Simulation summary

We ran r²SCAN+rVV10//rev-vdW-DF2 on the reaction Mo((CH3)3CN)(NH2)* → Mo(NH2)* + (CH3)3CN* on Mo/N-terminated β-Mo2N(001) (remark: this method puts whole depositions too far uphill; the program warned about an electronic state) and found that its reaction energy (each species adsorbed separately) is 1.14 eV. We ran r²SCAN ΔSCF on r²SCAN+rVV10 geometries on a C atom (in CH3; bonded to 3 H, and to Si of the surface) of reacted AlMe2Cl (split into CH3AlCl (on Co and Si) and CH3 (on Si)) on clean CoSi2(111) surface with Si–Co–Si trilayer termination (areal coverage of 0.91 per square nanometer) (remark: its lab check passed, but had no case like this; other products may be lower) and found that its core-level C 1s binding energy (from the Fermi level, calibrated to one measured line) is 283.21 eV. When monoclinic HfO2 (P21/c) alloyed with Al and Ta at 6.25% and 6.25% of the metal sites, respectively (lattice-matched to the polar phase's (001) plane under +2% biaxial strain, own minimum-energy orientation, cation disorder from a single Hf28Al2Ta2O64 SQS) is calculated with r²SCAN+rVV10, the volume per cation site is 33.97 Å³ and the mean in-plane stress (positive if tensile) is 0.8 GPa. We ran LDA on a perovskite cell of 4 SrTiO3 units with co-substitution of 1 Ti by Ga and 1 O by F (Pm-symmetry configuration, lowest in energy of those found, stress σ = 0, pseudocubic directions with c ≥ b ≥ a) (remark: the same calculation in PBEsol on the r2SCAN+rVV10 structure missed its lab check) and found that its optical permittivity along a is 5.47, its optical permittivity along b is 5.43 and its optical permittivity along c is 5.12. We ran r²SCAN on r²SCAN+rVV10 geometries on an O atom (in C4H10AlO4; bonded to 2 O) of the adsorbed product of the step O-AlMe(OiPr)* + O3 → O-AlMe(OCMe2-OOOH)* (earlier: AlMe2(OiPr) monomer binds at O-H and loses Me as CH4) on α-cristobalite SiO2(101) with 4.9 single silanols per nm² (coverage 0.61 per nm²) (remark: the product may have lower forms; less sure, as electrons probably drifted into a level that the hole pulls down) and found that its Bader charge of O (with the core hole, counting its charge) is 0.02 e and its adsorbate's gain of Bader electrons with the core hole (which overstates the charge transfer) is 0.08. We ran ωB97M-V//ωB97X-D3(BJ) on gaseous ReOF2⁻ (anion of: difluorooxorhenium) (remark: a ground state's spin is unsure) and found that its ground-state spin multiplicity is 3. We ran ωB97X-D3(BJ) on an intermediate of the gas-phase ligand exchange TaCl5 + AlH(CH3)2 → TaHCl4 + Al(CH3)2Cl (singlet, with both the old and the new bonds) and found that its Ta-Cl distance (bond that the reaction breaks) is 2.54 Å, its Ta-Cl Mayer bond order (bond that the reaction breaks) is 0.57, its Al-H distance (bond that the reaction breaks) is 1.73 Å, its Al-H Mayer bond order (bond that the reaction breaks) is 0.34, its Ta-H distance (bond that the reaction forms) is 1.88 Å and its Ta-H Mayer bond order (bond that the reaction forms) is 0.56. We ran harmonic transition-state theory on r²SCAN+rVV10//rev-vdW-DF2 on Si3H8(ads) → SiH3SiH2(ads) + SiH3(ads) on mixed-terminated (Ni/Si) NiSi(111) (remark: the same calculation in rev-vdW-DF2 missed its lab check on barriers) and found that its log10 of the forward rate constant in s⁻¹ (200 °C) is 7.6, its log10 of the forward rate constant in s⁻¹ (300 °C) is 8.2, its log10 of the forward rate constant in s⁻¹ (400 °C) is 8.6, its log10 of the backward rate constant in s⁻¹ (300 °C, per site at unit coverages) is -5.6 and its log10 of the reaction probability per collision from the gas (300 °C) is -3.1. We ran r²SCAN on HSE06 geometries on Fe(Ga) in InGaZnO4 (P2/m) (Ga and Zn ordered in rows, charge 0, spin 5/2, about Cs symmetry, nucleus: In with 6 O at 2.15 to 2.21 Å, 3.62 Å from the atom with the most spin, mean of 2 alike) (remark: the isotropic part lacks core polarization) and found that its isotropic ¹¹⁵In hyperfine coupling a is 4.32 MHz and its axial ¹¹⁵In hyperfine coupling b (A∥ = a + 2b) is 0.71 MHz. When a N(O)-N(O) pair in bixbyite In2O3 (q = +1, S = 1/2, approximately C2 symmetry) is calculated with r²SCAN on HSE06 geometries, the net spin on all the In atoms is 0.03 electrons, the net spin on all the N atoms is 0.87 electrons and the net spin on all the O atoms is 0.10 electrons. When the aqueous equilibrium [TiCl4(H2O)2] + Cl⁻ ⇌ [TiCl5(H2O)]⁻ + H2O is calculated with r²SCAN-D4/SMD//B3LYP-D4 with no outer waters (remark: the same calculation in ωB97M-V/SMD missed its lab check; the method's mean absolute error on like measurements is 8.8 log units), the log10 of the binding constant at 25 °C is 6.1. When the reaction Al* + 3 F* + Al(CH3)3(g) → Al vacancy + AlF2(CH3)(g) + AlF(CH3)2(g) at a top Al atom (originally bonded to 5 F) on amorphous AlF3 model (1.39 nm² supercell) is calculated with ωB97M-V//r²SCAN+rVV10 (remark: r2SCAN+rVV10 missed its lab check on which materials etch; one site of one small amorphous model), the overall reaction energy per atom removed is 3.77 eV. We ran ωB97M-V//ωB97X-D3(BJ) on the post-reaction complex of the ligand exchange Si(OCH3)4 + AlH3 → SiH(OCH3)3 + AlH2(CH3O) in the gas phase (spin singlet) (remark: not checked against measurements) and found that its enthalpy at 298 K relative to the separated reactants is -123.9 kJ/mol. When gaseous LaH(vinyl)2⁻ (doublet, anion of: hydridodivinyllanthanum) is calculated with ωB97X-D3(BJ), the zero-point energy is 2.304 eV. We ran PBEsol + Boltzmann transport on LiCu2Si (Fm-3m) (remark: the same calculation in r2SCAN missed its lab check) and found that its electron mean free path at 295 K, as ρλ over the phonon-limited resistivity is 17.6 nm and its current-weighted electron mean free path at 295 K is 19.3 nm. When gaseous BH2(NH3) (name: amminedihydridoboron) is calculated with PBE0-D3(BJ)//ωB97X-D3(BJ) (remark: not checked against measurements), the vertical ionization energy is 6.26 eV, the adiabatic ionization energy is 5.77 eV, the adiabatic electron affinity (the anion is in loosely held pieces) is 1.38 eV and the anion vertical detachment energy (the anion is in loosely held pieces) is 1.40 eV. We ran scalar-relativistic r²SCAN on the Zn–I pair (neutral atoms, isolated) (b = 0 trajectory on the lowest electronic state found, as a function of relative translational energy) (remark: not checked against measurements) and found that its distance of closest approach (at 1000 eV) is 0.644 Å and its distance of closest approach (at 3000 eV) is 0.4604 Å. When a Si atom (in C4H12NSi; bonded to 2 H and N, and to O of the surface) of reacted SiH2(NHtBu)2 (split into C4H12NSi (on Hf and O) and C4H10N (on Hf)) on bare (-111) surface of monoclinic HfO2 (areal coverage of 0.76 per square nanometer) is calculated with PBEsol ΔSCF on r²SCAN+rVV10 geometries (remark: not checked against measurements; other products may be lower), the core-level Si 2p3/2 binding-energy shift (relative to Si bonded to 2 H and 2 N in gaseous SiH2(NHtBu)2) is 0.83 eV. When the reaction O-H* + MoOF4 → O-MoOF3* + HF on Cu2O(100) with bridging OH at an areal density of 5.6/nm², standing in for copper's native oxide (supercell area 1.43 nm², p_gas = 10 Pa) is calculated with transition-state theory on rev-vdW-DF2//r²SCAN+rVV10 (remark: this method missed its lab check on sticking probabilities; a lower path may exist; an electron probably moves on adsorption), the Arrhenius activation energy of the reaction from the adsorbed state (250 °C) is 0.72 eV and the log10 of the rate constant of the reaction from the adsorbed state in s⁻¹ (250 °C) is 6.1. We ran scalar-relativistic LDA on the Be–As pair (neutral atoms, isolated) (lowest-energy state found, separate α and β spatial orbitals) (remark: unlike r2SCAN's) and found that its net number of unpaired spins (2 Å apart) is 1. We ran ωB97X-D3(BJ) on the post-reaction complex of the ligand exchange TaCl5 + AlH3 → TaHCl4 + AlH2Cl in the gas phase (spin singlet) and found that its Ta-Cl distance (bond that the reaction breaks) is 4.45 Å, its Ta-Cl Mayer bond order (bond that the reaction breaks) is 0.00, its Al-H distance (bond that the reaction breaks) is 2.43 Å, its Al-H Mayer bond order (bond that the reaction breaks) is 0.04, its Ta-H distance (bond that the reaction forms) is 1.75 Å and its Ta-H Mayer bond order (bond that the reaction forms) is 0.90. When monoclinic (P21/c) HfO2 with La on 3.12% of the cation sites, Al on 3.12% of the cation sites and compensating vacancies on 1.56% of the O sites (stress-free, one quasi-random Hf30LaAlO63 cell) is calculated with LDA (remark: not checked against measurements), the shortest edge of the pseudocubic cell is 5.053 Å, the middle edge of the pseudocubic cell is 5.132 Å and the longest edge of the pseudocubic cell is 5.227 Å. We ran optB88-vdW//rev-vdW-DF2 on the reaction Al(EtCp)* → Al* + (EtCp)* on Al-terminated RuAl(100) (remark: the same calculation in rev-vdW-DF2 missed its lab check; DFT didn't follow the whole path) and found that its activation barrier from the adsorbed reactant is 0.23 eV and its energy of the transition state relative to the gas-phase reactant is -0.80 eV. We ran r²SCAN+rVV10 on a free-standing (100) film of 4 cation layers cut from β (C2/m) Ga2O3 (indexed on a 12.2 × 3.0 × 5.8 Å cell, bare) (remark: the same calculation in HSE06 missed its lab check; the k-mesh can miss a band edge) and found that its ionisation energy (from the bulk band edge, mean of both faces) is 7.35 eV.